Simulation summary

r²SCAN-D4//ωB97X-D3(BJ) predicts that the reaction GaHF(g) + e⁻ → GaH⁺(g) + F(g) + 2e⁻ (remark: not checked against measurements) has a thermodynamic threshold (T = 0 K) of 12.60 eV.

detailed balance with unit sticking on optB88-vdW//rev-vdW-DF2 predicts that Mo(111) with adsorbed cyclo-CH2CH2CH2CH2CH2 (remark: the same calculation in rev-vdW-DF2 missed its lab check on binding energies) has a desorption rate constant at 200 °C, log10(k/s⁻¹) of 9.2, a desorption rate constant at 300 °C, log10(k/s⁻¹) of 10.3 and a desorption rate constant at 400 °C, log10(k/s⁻¹) of 11.0.

DD-RSH-CAM predicts that a gold-on-tin substitution (Au_Sn) in α-OSn in No. 129 (remark: an unsure finite-size correction; spin-orbit coupling matters here, and is left out; less sure for a partly filled d or f shell; a charge may not be stable; the host's gap may be too wide; a less sure level; this method missed its lab check) has a (−/2−) CTL above the VBM of 0.49 eV and a (−/2−) CTL below the CBM of 0.01 eV.

ωB97M-V/SMD//B3LYP-D4 with 12 explicit outer waters gives the [In(C2O4)(OH)(H2O)3] species in an aqueous medium (octahedral, singlet, ligand bound by 2 carboxyl O; ligand, in any protonation state: oxalate) (remark: a structure keeps a stray imaginary mode) a summed IAO partial charge of the outer waters of 0.24 e.

RPBE//rev-vdW-DF2 predicts that the reaction SiH3Br* → SiH3* + Br* on Si-terminated Mo5Si3(110) (remark: the barrier may be too low, as DFT didn't follow the whole path; it probably has a faster way to split) has a barrier height from the adsorbed reactant to the transition state of 0.67 eV and an energy of the activated complex relative to the reactant in the gas phase of 0.11 eV.

r2SCAN gives Sn migration by the vacancy mechanism in W in Im-3m (path: the lowest for long-range travel, on W's site, paired with a vacancy of W) (remark: the same calculation in PBEsol missed its lab check) a lowest principal value of the elastic dipole difference, saddle point minus orientation-averaged ground state (positive = expansive) of -3.4 eV, an intermediate principal component of the activation elastic dipole, saddle point minus orientation-averaged ground state (positive if it expands the crystal) of 2.1 eV and a largest eigenvalue of ΔP_ij = P_ij(saddle) − ⟨P_ij(ground state)⟩ averaged over orientations (positive for lattice expansion) of 6.9 eV.

rev-vdW-DF2//r²SCAN+rVV10 gives the reaction AlEt3 → C6H14Al* + H* (by C-H scission; AlEt3 = triethylaluminium) on bare (111) face of copper (cell footprint 0.88 nm²) (remark: r2SCAN+rVV10 missed its lab check on barriers; crowded by its periodic images) an activation barrier from the adsorbed state of 0.94 eV and an E_TS − E(separated reactants) of -0.08 eV.

r2SCAN predicts that an O atom (bonded to 1 In and 3 Zn; 3.56 Å from the defect) at an O vacancy (charge +2; the missing O was bonded to 1 In and 3 Zn; nearest metals Zn at 2.3 Å, Zn at 2.3 Å, Zn at 2.5 Å, In at 2.5 Å and Zn at 3.0 Å) in amorphous In-Zn-O with In:Zn = 1:1 (remark: not checked against measurements; a learned potential made the glass; without the cell's charged background, about 0.2 eV higher per unit of positive charge; with the core hole its sign may differ) has an O 1s binding energy shift in the initial-state approximation, relative to the O mean in the pristine film of 0.01 eV and an initial-state oxygen 1s core-electron binding energy minus that of the same atom without the defect of 0.17 eV.

rev-vdW-DF2 predicts that TiBr3* on Al-terminated Al3Ti(110) (remark: this method missed its lab check; the program warned about an electronic state) has an energy of adsorption (negative = exothermic) of -2.74 eV and a formation energy, ΔE_form, using solid Ti, HBr gas and H2 gas as references of -5.47 eV.

B2GP-PLYP-D3(BJ)//ωB97X-D3(BJ) gives the gas-phase dissociative ionization e⁻ + MoClBr3 → MoBr3⁺ + Cl + 2 e⁻ (remark: not checked against measurements) a thermodynamic threshold (T = 0 K) of 12.04 eV.

r2SCAN predicts that 3C-SiC (F-43m) with As on 3.12% of the Si sites (1.5×10²¹ cm⁻³) (periodic array of neutral dopants, at the undoped r2SCAN lattice) (remark: not checked against measurements) has a shift of the Fermi level relative to the conduction band edge due to spin-orbit coupling (rigid-band undoped host, same electron count) of 0.000 eV.

optB88-vdW//rev-vdW-DF2 predicts that TaF5(ad) + Al(CH3CH(CH2)CH3)2(ad) → TaF4(ad) + Al(CH3CH(CH2)CH3)2F(ad) on Al3Ta(110) (Al-terminated) (remark: the same calculation in rev-vdW-DF2 missed its lab check) has an activation energy E_a (reference: reactants adsorbed separately) of 0.01 eV.

harmonic transition-state theory on optB88-vdW//rev-vdW-DF2 gives MoNCl2_ads + H_ads → MoNCl_ads + HCl_ads on Mo2N(001) (β phase, Mo/N-terminated) (remark: the same calculation in rev-vdW-DF2 missed its lab check on barriers; probably too high; no saddle, and the path may rise further) a lg(k_f/s⁻¹) at 200 °C, site-normalised, unit coverages of -10.4, a lg(k_f/s⁻¹) at 300 °C, site-normalised, unit coverages of -5.9, a lg(k_f/s⁻¹) at 400 °C, site-normalised, unit coverages of -2.8 and a log10 of the reverse rate constant in s⁻¹ at 300 °C, per site at unit coverages of 8.3.

r²SCAN+rVV10 with HSE06 band edges gives Cd on W's site in 2H-WS2 in P63/mmc a zero-phonon line for hole capture in charge state -2 of 1.09 eV, a reorganization energy for hole capture by the q = -2 defect of 0.04 eV and a PL FWHM (300 K, hole capture, initial charge -2) of 0.11 eV.

PBEsol on HSE06 geometries predicts that a Si dangling bond (backed by three N) (charge -1; 1.0 Å into the amorphous Si3N4 from the interface at the N face (000-1) of Al0.25Ga0.75N; nearest its centre are Si at 0.0 Å, N at 1.9 Å and N at 1.9 Å) in a stack of Si3N4 on the polar faces of Al0.25Ga0.75N (remark: atoms' shifts narrowly missed their lab check; one small model of the interface) has a Si 2p ΔBE due to the defect (initial state, single atom, r = 0.0 Å from the defect centre) of -1.24 eV, an initial-state contribution to the defect-induced N 1s binding-energy shift ΔE_B of an individual atom 1.9 Å from the defect center (algebraically lower of 2 distinct shifts at that distance) of -0.73 eV, a defect-induced N 1s XPS binding energy shift in the initial-state approximation for the one atom of the higher-valued of 2 types located 1.9 Å from the center of the defect of -0.66 eV, a N 1s ΔBE due to the defect (initial state, single atom, r = 2.0 Å from the defect centre) of -0.94 eV, a N 1s ΔBE due to the defect (initial state, single atom, r = 2.7 Å from the defect centre) of -0.46 eV and a Si 2p ΔBE due to the defect (initial state, single atom, r = 2.8 Å from the defect centre) of -0.44 eV.

HSE06 predicts that O vacancy decorated with 2 H atoms near the amorphous Al2O3/amorphous SiO2 interface (at a depth of 2.1 Å in amorphous Al2O3 from interface 1) (remark: one site in one model; the passivant doesn't stay bonded at the defect) has a total spin magnetisation in charge state +4 of 0.00 μB.